Simulation summary

BaNbP2O8 in C2/m, S substituting for O (site 2 of 3), 1 in 24 by r²SCAN (remark: doubtful: the average over energy may be far from the value at the Fermi level itself, and can even change the other way) → average DOS within approximately ±0.4 eV of the Fermi level 0.452 states/eV per atom
rhombohedral La$_8$Ge$_3$AsTe$_4$ in R-3m, No. 166, Cl incorporated on the Te sublattice (ClTe) (site 2 of 2), substitution level 1/8 by r²SCAN → average DOS within approximately ±0.4 eV of the Fermi level 0.282 states/eV per atom
rhombohedral CdSnAsSb in R3m, No. 160, Li incorporated on the Cd sublattice (LiCd), substitution level 1/7 by r²SCAN → average DOS within approximately ±0.4 eV of the Fermi level 0.203 states/eV per atom
tetragonal Hf$_2$NbCN$_2$ in I4mm, No. 107, Ta incorporated on the Hf sublattice (TaHf) (next to 4 C and 2 N), substitution level 1/10 by r²SCAN → average DOS within approximately ±0.4 eV of the Fermi level 0.295 states/eV per atom
trigonal VTiTaC$_3$ in P3m1, No. 156, neutral Ti vacancy (Vac$_{\mathrm{Ti}}$), 24 atoms/cell by HSE06 → average DOS within approximately ±0.4 eV of the Fermi level 0.250 states/eV per atom
trigonal ordered In$_{0.5}$Ga$_{0.5}$P$_{0.5}$Sb$_{0.5}$ in P3m1, No. 156, Sn incorporated on the In sublattice (SnIn), Sn doping level: 11.1% by LDA → average DOS within approximately ±0.4 eV of the Fermi level 0.215 states/eV per atom
Hf5NbN6 in R32 by rev-vdW-DF2 → average DOS within approximately ±0.4 eV of the Fermi level 0.284 states/eV per atom
rhombohedral BaScB$_2$O$_6$ in R-3, No. 148 by HSE06 → average DOS within approximately ±0.4 eV of the Fermi level 0.349 states/eV per atom
Ti2MoC2Si in P3m1, neutral Si vacancy (12-fold site), 48-atom cell by r2SCAN+rVV10 → average DOS within approximately ±0.4 eV of the Fermi level 0.417 states/eV per atom
orthorhombic Co$_3$Ga$_2$Ge in Cmmm, No. 65, neutral Ge vacancy (VGe), 24 atoms/cell by HISS → average DOS within approximately ±0.4 eV of the Fermi level 0.198 states/eV per atom, spin polarization near E$_F$ 3.73 %, maximum local spin moment 1.520 μB
tetragonal Rh$_4$PtAl$_5$ in P4/mmm, No. 123, neutral Al vacancy (VAl) (site 3 of 3), 40 atoms/cell by HSE12s → average DOS within approximately ±0.4 eV of the Fermi level 0.228 states/eV per atom
tetragonal Ti$_2$TaGe in P4/mmm, No. 123 by HSE03 → average DOS within approximately ±0.4 eV of the Fermi level 0.642 states/eV per atom
tetragonal Au$_4$Ag$_3$Al in P4/mmm, No. 123, neutral Al-on-Au antisite defect (AlAu) (12-fold site), 32 atoms/cell by MS1 → average DOS within approximately ±0.4 eV of the Fermi level 0.269 states/eV per atom
trigonal LaInAl in P31m, No. 157 by PBEsol → average DOS within approximately ±0.4 eV of the Fermi level 0.636 states/eV per atom
FeSi-type PtAl, Mg incorporated on the Al sublattice (MgAl), Mg doping level: 6.25% by HSE06 → average DOS within approximately ±0.4 eV of the Fermi level 0.239 states/eV per atom
trigonal LaRh$_2$P$_2$ in P3$_2$21, No. 154, neutral La self-interstitial (La$_{\mathrm{i}}$), 30 atoms/cell by HSE12 → average DOS within approximately ±0.4 eV of the Fermi level 0.282 states/eV per atom
monoclinic YNiAu in P2$_1$/c, No. 14, In incorporated on the Au sublattice (InAu), substitution level 1/8 by SOGGA → average DOS within approximately ±0.4 eV of the Fermi level 0.692 states/eV per atom
trigonal Ta$_5$WAl$_2$C$_4$ in P-3m1, No. 164, neutral W vacancy (VW), 48 atoms/cell by PBEsol → average DOS within approximately ±0.4 eV of the Fermi level 0.264 states/eV per atom
orthorhombic ordered Ta$_{0.5}$Nb$_{0.5}$MoCo$_5$Al in Imm2, No. 44 by HISS (remark: doubtful: the cells may differ in a second way, such as a distortion that only some of them made, so their differences needn't come from the stated change) → average DOS within approximately ±0.4 eV of the Fermi level 0.341 states/eV per atom, formation energy referenced to the Amm2 phases of TaMoCo$_5$Al and NbMoCo$_5$Al -5.381 meV per atom
tetragonal SrY$_2$Sn$_9$ in P4/mmm, No. 123 by LDA → average DOS within approximately ±0.4 eV of the Fermi level 0.478 states/eV per atom
VCr2Fe6 in Immm by r²SCAN (remark: doubtful) → average DOS within approximately ±0.4 eV of the Fermi level 0.764 states/eV per atom, spin polarization near E$_F$ -35.38 %, maximum local spin moment 2.710 μB
GdRu4Sn6 in I-42m by r²SCAN → average DOS within approximately ±0.4 eV of the Fermi level 0.545 states/eV per atom, spin polarization near E$_F$ -0.75 %, maximum local spin moment 6.819 μB
tetragonal CrGeO$_4$ in I4$_1$md, No. 109, neutral Ge vacancy (VGe), 36 atoms/cell by BLYP → average DOS within approximately ±0.4 eV of the Fermi level 0.239 states/eV per atom, spin polarization near E$_F$ 78.46 %, net spin magnetisation per cell 7.999 μB, maximum local spin moment 2.060 μB
La2AgAl7 in P4mm, Zn substituting for Al (site 4 of 5), 1 in 28 by r2SCAN+SOC → average DOS within approximately ±0.4 eV of the Fermi level 0.303 states/eV per atom